DFT results

Q: What does rev-vdW-DF2 give for the surface reaction Ti(CH₃)Cl₃(ads) + SiI₃(ads) → Ti(CH₃)Cl₂(ads) + SiClI₃(ads) on Si/Ti-terminated Ti₅Si₃(0001) (remark: this method missed its lab check; the program warned about an electronic state; only an estimate, as no saddle converged)?
A: The activation barrier from the separately adsorbed reactants is 1.73 eV.

Task: estimate the rev-vdW-DF2 result for the reaction CH₂C(O)CHC(CH₂)O* + O* → CH₂C(O)CHC(CH)O* + OH* on the Rh(100) surface (remark: this method missed its lab check).
Answer: activation barrier from the separately adsorbed reactants 1.25 eV

Task: estimate the optB88-vdW//rev-vdW-DF2 result for the reaction AlF* + H* → Al* + HF* on Al/Ru-terminated RuAl(110) (remark: the same calculation in rev-vdW-DF2 missed its lab check; the top lies below the separated reactants or products).
Answer: activation barrier from the separately adsorbed reactants 2.29 eV

Task: estimate the RPBE//rev-vdW-DF2 result for the reaction Ru(CH3)Cp(CO)2* + O* → Ru(cyclo[CCHCHCHCH])(CH3)(CO)2* + OH* on Ru(0001) precovered with 10.1 O per nm² (1.59 nm² cell).
Answer: activation barrier from the separately adsorbed reactants 0.28 eV